Computed values

Task: estimate the HSE03 result for Ge incorporated on the Ga sublattice (site 4 of 4) in trigonal GaInSe2 [P3m1] (25% Ge doping) (remark: doubtful).
Answer: total magnetic moment per cell 0.041 Bohr magnetons and largest single-site spin moment (m_max) 0.011 Bohr magnetons